Simulation summary

Q: What does r2SCAN give for Ir<sub>2</sub>CrMo (Pmm2, no. 25)?
A: The V/N is 14.2 A^3/atom.

Q: What does r2SCAN give for SnIr3Te5 (P2/m)?
A: The plasma frequency is 2.08 eV, the Fermi velocity v<sub>F</sub> (rms) is 3.14 ×10⁵ m/s, the ρλ is 38.1 ×10⁻¹⁶ Ω m², the smallest intraband plasma frequency is 1.67 eV, the maximum plasma frequency is 2.30 eV and the ρ × λ (best axis) is 31.4 ×10⁻¹⁶ Ω m².